harmonic transition-state theory on r2SCAN+rVV10//rev-vdW-DF2 predicts that the reaction Al(CH3)3F* → Al(CH3)3* + F* on Mo(321) (remark: the same calculation in rev-vdW-DF2 missed its lab check on barriers; a bond is so stretched that an adsorbate may be little more than its pieces; only an estimate, as no saddle converged) has a log10 of the forward rate constant in s⁻¹ (200 °C) of 9.5, a log10 of the forward rate constant in s⁻¹ (300 °C) of 10.2 and a log10 of the forward rate constant in s⁻¹ (400 °C) of 10.7.
harmonic transition-state theory on rev-vdW-DF2 gives the reaction Ru(CH2CHCHCH2)(PhEt)* + O* → Ru(CH2CHCHCH2)* + cyclo[C(CH2CH3)(O)CHCHCHCHCH]* on Ru(0001) (PhEt: ethylbenzene) (remark: this method missed its lab check on barriers; the path may rise further; only an estimate, as no saddle converged) a log10 of the forward rate constant in s⁻¹ (200 °C, per site at unit coverages) of -5.7, a log10 of the forward rate constant in s⁻¹ (300 °C, per site at unit coverages) of -2.4, a log10 of the forward rate constant in s⁻¹ (400 °C, per site at unit coverages) of -0.1 and a log10 of the backward rate constant in s⁻¹ (300 °C, per site at unit coverages) of 1.3.
harmonic transition-state theory on RPBE//rev-vdW-DF2 predicts that the dissociation of SiI₃OCH(CH₂N(CH₃)₂)(CH₃)* into SiI₂OCH(CH₂N(CH₃)₂)(CH₃)* and I* on Si-terminated NiSi₂(111) (remark: the reactant is unbound in this method, so this means little) has a log10 of the forward rate constant in s⁻¹ (200 °C) of 10.3, a log10 of the forward rate constant in s⁻¹ (300 °C) of 10.8 and a log10 of the forward rate constant in s⁻¹ (400 °C) of 11.2.
harmonic transition-state theory on rev-vdW-DF2 gives Al(N(CH₃)₂)(Me-amd)* → Al(N(CH₃)₂)* + Me-amd* on the Al/Rh-terminated RhAl(110) surface (Me-amd: N,N'-dimethylacetamidinate) (remark: this method missed its lab check on barriers) a log10 of the forward rate constant in s⁻¹ (200 °C) of 0.5, a log10 of the forward rate constant in s⁻¹ (300 °C) of 2.6, a log10 of the forward rate constant in s⁻¹ (400 °C) of 4.0 and a log10 of the backward rate constant in s⁻¹ (300 °C, per site at unit coverages) of 7.4.